formula, space group, system, measured, functional, remark, result
Mg4La2AuAg, Amm2, Amm2 order with 67% unlike pairs, -, hybrid DFT (HSE06), -, calculated electronic band gap 0.00 eV
CsCdAlP2, "C2/m, No. 12", -, -, hybrid DFT (HSE06), -, V/N 28.4 Å³ per atom
Ni5Si, "P-62m, No. 189", -, -, MACE-MPA-0 (machine-learned potential), -, lowest optical phonon frequency at Γ (imaginary shown as negative) 132.2 cm-1
GdZn5, "P6/mmm, No. 191", -, -, PBEsol+SOC, -, calculated electronic band gap 0.00 eV
Pt5Si, "P-62m, No. 189", -, -, DFT-PBEsol, -, calculated electronic band gap 0.00 eV
Pd5Ni, "P-62m, No. 189", -, -, MS-PBEl, -, net magnetization 0.46 Bohr magnetons per atom
CoCu4In, "F-43m, No. 216", "+1.6% (001) biaxial strain, out-of-plane dimension fixed", -, DFT (r2SCAN), "doubtful: the average over energy may be far from the value at the Fermi level itself, and can even change the other way", density of states N(E) averaged over approximately EF ± 0.2 eV 0.833 states/eV per atom
C4F4S3, "P-1, No. 2", -, -, DD-RSH-CAM, -, calculated electronic band gap 5.15 eV
Nb5CuAl4, "P4/mmm, No. 123", -, -, hybrid DFT (HSE06), -, calculated electronic band gap 0.00 eV
GaSe2, "P1, No. 1", "ε = +2.4% along [100], all other strain components zero", -, M08-HX, -, "calculated direct gap Eg,dir 4.040 eV"
anatase-type ZrO2, "I4_1/amd, No. 141", -, ZrO2 (phase not stated): density 5.8 g/cm³ (engineering ceramic), DFT-PBEsol, -, mass density 4.795 g/cc; average nearest-neighbor distance 2.067 Å; lattice parameter a 4.002 Å; c 10.65 Å; avg. NN distance at the Zr site (6 neighbors) 2.093 Å
TaW4MoAs6, "P3m1, No. 156", "ε = +1.6% along [0001], all other strain components zero", -, DFT-PBEsol, -, calculated electronic band gap 0.00 eV
ordered Mg0.25Cd0.75O, "Cmmm, No. 65", atomic ordering with Imma symmetry, -, DFT (r2SCAN), -, calculated electronic band gap 0.51 eV
PuPt, Pm-3m, -, -, DFT-PBEsol, -, bulk modulus B 125 GPa
Li2NbVS4, "P-6m2, No. 187", -, -, SevenNet-l3i5 (machine-learned potential), -, Voigt–Reuss–Hill shear modulus 41.87 GPa; Hill Young's modulus EH 105.5 GPa; stiffness matrix element C11 160.2 GPa; stiffness matrix element C12 65.93 GPa; stiffness matrix element C13 30.10 GPa; stiffness matrix element C33 109.2 GPa
FeS, P63/mmc, -, "FeS (troilite, P-62c): formation enthalpy -100 kJ/mol (298.15 K)", DFT (LDA), -, formation energy per atom -0.60 eV atom⁻¹